DFT results

* InAl2P2As (P63mc), Si substituting for As, 1 in 8: PET-OMat-S (machine-learned potential) substitutional energy 1.35 eV
* SnGe5Te6 (No. 6), Al replacing Ge (Al(Ge)) (site 3 of 3), 1 in 10: SOGGA11 (remark: doubtful: it includes the strain energy of another functional's geometry) substitutional energy -0.70 eV
* BaScAgS2Se (Cmcm), Cd substituting for Ag, 1 in 6: GGA-PBEsol (remark: doubtful) substitutional energy 0.40 eV
* HgWO4 (C2/c), N substituting for O (4-fold site), 1 in 16: r2SCAN+rVV10 (remark: doubtful: it includes the strain energy of another functional's geometry) substitutional energy 4.28 eV
* ZrCaP2 (No. 166), Sc replacing Zr (Sc(Zr)), 1 in 7: PET-MAD-S 1.6 (machine-learned potential) substitutional energy 0.08 eV
* Hf3AlN (Cmcm), Cd substituting for Hf (14-fold site), 1 in 18: OFR2 (remark: doubtful: it includes the strain energy of another functional's geometry) substitutional energy 2.65 eV
* Li2ZnSnSe4 (Pc), Te substituting for Se (site 2 of 4), 1 in 16: r²SCAN substitutional energy 0.65 eV
* In2BaSb (No. 99), Sn replacing In (Sn(In)), 1 in 16: r²SCAN substitutional energy 0.40 eV
* Zn3Hf3N (No. 227), Co replacing Zn (Co(Zn)) (12-fold site), 1 in 12: HSE substitutional energy 0.47 eV
* GaCo3 (No. 225), Ir replacing Co (Ir(Co)) (next to 8 Co), 1 in 24: r²SCAN substitutional energy 0.12 eV
* infinite-layer CuCaO2, W replacing Ca (W(Ca)), 1 in 8: r2SCAN+rVV10 substitutional energy 4.56 eV
* In6PAs4Sb (No. 156), Pb replacing In (Pb(In)) (site 4 of 6), 1 in 18: r2SCAN+rVV10 (remark: doubtful) substitutional energy 1.25 eV
* V2NbTaO6 (No. 146), Ti replacing vanadium (Ti(V)) (site 1 of 2), 1 in 8: r²SCAN (remark: doubtful) substitutional energy -0.86 eV
* 1T-HfTe2 (No. 164), Ir replacing Hf (Ir(Hf)), 1 in 9: HSE (remark: doubtful: it includes the strain energy of another functional's geometry) substitutional energy 2.57 eV
* CdI2-type TiTe2, Ir replacing Ti (Ir(Ti)), 1 in 9: MACE-MPA-0 (machine-learned potential) (remark: doubtful: it includes the strain energy of another functional's geometry) substitutional energy 1.80 eV
* B20 NiSi (No. 198), Bi replacing Si (Bi(Si)), 1 in 16: r2SCAN+SOC substitutional energy 3.41 eV
* In2AcRbBr6 (No. 146), Tl replacing In (Tl(In)) (site 1 of 2), 1 in 6: GGA-PBEsol substitutional energy -0.42 eV
* CuPt6W (No. 123), Ni replacing Cu (Ni(Cu)), 1 in 4: HSE (remark: doubtful: it includes the strain energy of another functional's geometry) substitutional energy -0.18 eV
* BiAuOSe (No. 4), As replacing Se (As(Se)) (site 1 of 2), 1 in 8: r²SCAN (remark: doubtful: it includes the strain energy of another functional's geometry) substitutional energy 1.27 eV
* LiSr3Ru2O9 (P-3), W substituting for Sr (site 1 of 2), 1 in 9: HSE (remark: doubtful: it includes the strain energy of another functional's geometry) substitutional energy 2.66 eV
* padmaite (BiPdSe), Ni replacing Pd (Ni(Pd)), 1 in 8: GGA-PBEsol substitutional energy 0.39 eV
* AlAu2Ca (No. 194), La replacing Ca (La(Ca)), 1 in 8: mBEEF substitutional energy -0.29 eV
* CoFeCaC2 (No. 119), Sr replacing Ca (Sr(Ca)), 1 in 5: r2SCAN+SOC substitutional energy 0.28 eV
* IrNbSr (No. 129), Zr replacing Nb (Zr(Nb)), 1 in 8: r²SCAN substitutional energy -0.61 eV
* Fe3Al (Fm-3m), Re substituting for Fe (next to 8 Fe), 1 in 24: GGA-PBEsol substitutional energy 0.14 eV
* Sn2TiZrSe8 (No. 156), Pb replacing Sn (Pb(Sn)) (site 2 of 2), 1 in 6: DFT-LDA (remark: doubtful: it includes the strain energy of another functional's geometry) substitutional energy 0.90 eV
* AlCuPtIr (No. 216), Fe replacing Pt (Fe(Pt)), 1 in 8: r²SCAN substitutional energy 1.26 eV
* W2SSe3 (No. 156), Sb replacing W (Sb(W)) (site 4 of 4), 1 in 12: HSE (remark: doubtful: it includes the strain energy of another functional's geometry) substitutional energy 5.22 eV
* Cu2SiTe3 (Cc), As substituting for Te (site 3 of 3), 1 in 18: PET-OMat-S (machine-learned potential) substitutional energy 0.41 eV
* Al2Ir2Mn3Ti (No. 115), W replacing Ti (W(Ti)), 1 in 4: GGA-PBEsol (remark: doubtful) substitutional energy 1.36 eV
* GeS2 (P42/nmc), Re substituting for Ge, 1 in 8: r2SCAN+D3(BJ) substitutional energy 1.25 eV
* orthorhombic antiperovskite Sr3SiO, As replacing Si (As(Si)), 1 in 8: r2SCAN+rVV10 (remark: doubtful: it includes the strain energy of another functional's geometry) substitutional energy -1.41 eV